3C-SiC in F-43m, Cr on Si's site, 3C polytype, charge 0, spin 1, about Td symmetry, nucleus: C with 3 Si at 1.88 Å and 1 Cr at 1.95 Å, 1.95 Å from the atom with the most spin, mean of 4 alike by DD-PBE0 on HSE06 geometries → A_iso(¹³C) -19.5 MHz, dipolar part of the ¹³C hyperfine interaction, (A∥ − A_iso)/2 -0.96 MHz, local spin population from Voronoi analysis -0.048 electrons
cubic diamond (C), vacancy–vacancy complex (v_C–v_C), charge -1, spin 1/2, about Cs symmetry, nucleus: C with 3 C at 1.50 to 1.51 Å, 3.05 Å from the atom with the most spin by r2SCAN on HSE06 geometries (remark: may be spin-contaminated; in a test radical the isotropic part was over 25% off the all-electron value) → A_iso(¹³C) 193 MHz, dipolar part of the ¹³C hyperfine interaction, (A∥ − A_iso)/2 44.8 MHz